Computed values

DFT-HSE06 gives a neutral Sn-site vacancy (site 3 of 3) in monoclinic Ge1 Sn1 Te2 in C2 (36-atom simulation cell, with respect to the elemental phases) (remark: doubtful: it includes the strain energy of another functional's geometry) an E_form of 1.02 eV.
rev-vdW-DF2 predicts that orthorhombic Br1 I2 Zr1 in Amm2 has a DOS within ~0.4 eV of E_F of 0.603 states/eV per atom.
r2SCAN+SOC gives tetragonal Au2 Pd1 Sn1(100) surface in I-4m2 (6.1-Å-thick slab) a WF of 4.75 eV.
DFT-r2SCAN gives O substituting for N (site 2 of 3) in Nb5WC3N3 in P3m1 (1 in 12) an energy of substitution of -0.95 eV.
SevenNet-l3i5 (machine-learned potential) predicts that Ca2IrPtSn4 in Amm2 has a G_H of 14.18 GPa, a Young's modulus (Voigt–Reuss–Hill average) of 39.73 GPa, a Γ-point frequency of the computational cell's topmost phonon branch of 146.4 cm⁻¹, a Poisson's ratio (Voigt–Reuss–Hill average) of 0.401, a longitudinal sound velocity v_l (polycrystalline) of 3.199 km s⁻¹ and a S-wave velocity of the polycrystalline material of 1.299 km s⁻¹.
HISS gives LiCrSe2 in R-3m an average electron effective mass of 0.71 m_0.
DFT-PBEsol gives a neutral La-on-Ga antisite (5-fold site) in LaRhGa3 in I4mm (25-atom cell, from the pure elements) an E_form of 1.22 eV.
DFT-HSE06 gives trigonal C1 Mo2 Pt1(10-10) surface in P-3m1 (7.5-Å-thick slab) (remark: doubtful: it includes the strain energy of another functional's geometry) a surface formation energy of 2.24 J/m².
vdW-DF predicts that orthorhombic F8 Mg1 Sr1 Zn2(010) surface in Cmmm (10.6-Å-thick slab) (remark: doubtful: it includes the strain energy of another functional's geometry) has a surface formation energy of 0.57 J/m².
DFT-PBEsol gives monoclinic Na1 Rb1 S2 Zn1(001) surface in C2/c (10.6-Å-thick slab) an electron affinity χ of 2.28 eV.
DFT-HSE06 predicts that a sheet of Mo2SSe2Te has a theoretical largest spacing between adjacent energy levels near the Fermi level of 1.831 eV and a theoretical electronic gap between occupied and empty levels of 1.831 eV.
AM05 predicts that triclinic Co2 Sn3 Y3 in P-1 has a DOS within ~0.4 eV of E_F of 0.698 states/eV per atom.
rVV10 predicts that monoclinic Hf1 S8 Sn2 Ta1 in C2/m has a DOS within ~0.4 eV of E_F of 0.259 states/eV per atom.
HISS+SOC predicts that tetragonal Ag1 Bi1 F4(110) surface in I41md (10.8-Å-thick slab) has an electron affinity χ of 3.60 eV.
PBEsol+SOC predicts that monoclinic Ce1 S6 Y3(010) surface in P21/m (3.9-Å-thick slab) has a WF of 3.85 eV.
optPBE-vdW gives the (010) surface of TiCoNi2Al2 in Cmmm (18.6 Å film) a theoretical E_gap of 0.00 eV.
DFT (LDA) predicts that a (10-11)-cut slab of Y2C (diyttrium carbide) (roughly 9 angstroms thick) has a DOS within ~0.2 eV of E_F of 1.045 states/eV per atom.
r2SCAN+D3(BJ) gives a neutral Nb-on-Mo antisite defect in triclinic Mo1 Nb2 Se6 in P-1 (supercell of 36 atoms) a DOS within ~0.4 eV of E_F of 0.336 states/eV per atom.
DFT-PBEsol gives tetragonal Ag2 Ca1 Hf1 Sb4 in P4mm a unit cell dimension a of 4.252 Å and a cell parameter along the c axis of 10.12 Å.
MS0 gives a (110)-cut slab of Ca3 Ga4 Si2 (around 8 Å in thickness, indices relative to the ordered structure's axes) a WF of 4.04 eV.
r2SCAN+D3(BJ) predicts that Mo3VSe6Te2 in Cm has a DOS within ~0.4 eV of E_F of 0.442 states/eV per atom.
HSE12 predicts that a neutral Au-site vacancy (next to 3 Ag, 1 Au and 8 Pd) in triclinic Ag1 Au2 Pd4 in P1 (supercell of 28 atoms) has a DOS within ~0.4 eV of E_F of 0.558 states/eV per atom.
DD-RSH-CAM gives a neutral B-site vacancy (4-fold site) in rhombohedral K3B6O10Cl (KBOC) in R3m (supercell of 60 atoms) (remark: doubtful) a theoretical largest spacing between adjacent energy levels near the Fermi level of 4.906 eV.
LAK gives Br substituting for S (next to 3 Sn) in HfSnS2Se2 in C2/m (1 in 8) (remark: doubtful: it includes the strain energy of another functional's geometry) an energy of substitution of 0.09 eV.
WC gives tetragonal Ru1 V8 in I4/mmm (remark: doubtful: it includes the strain energy of another functional's geometry) a ΔH_f of -0.16 eV atom⁻¹.
r2SCAN+rVV10 predicts that the neutral I self-interstitial in hexagonal RuI3 (ruthenium(III) iodide) in P63/mcm (24-atom supercell, I-rich conditions) (remark: doubtful: the cells may differ in a second way, such as a distortion that only some of them made, so their differences needn't come from the stated change) has an E_form of 1.13 eV.
PET-OMAD-S (machine-learned potential) gives tetragonal Au5 Ca1 La4 in P4/mmm a lowest optical-branch frequency at the BZ center (negative for an imaginary mode) of 21.81 cm⁻¹.
MACE-MPA-0 (machine-learned potential) gives Ir-site Ag (next to 2 Fe, 8 Ir and 2 Pt) in tetragonal Fe1 Ir6 Pt1 in P4/mmm (1/24 substitution) an energy of substitution of 1.13 eV.
DFT-HSE06 predicts that monoclinic Ge2 Si3(110) surface in C2/c (9.4 Å film with H-terminated surfaces) has a theoretical E_gap of 1.97 eV.
DFT-PBEsol predicts that the (101) surface of Ca4AuZn in P4/mmm (10.5 Å film) has a surface formation energy of 0.85 J/m².
DFT-HSE06 predicts that orthorhombic As2 Ba1 Ca1 Cd1(100) surface in Cmc21 (8.8-Å-thick slab) has a theoretical E_gap of 1.21 eV.
DFT-PBEsol predicts that Se-site Br (site 3 of 3) in monoclinic Mg2 S3 Se3 Zn4 in Pm (1/6 substitution) has an energy of substitution of 1.33 eV.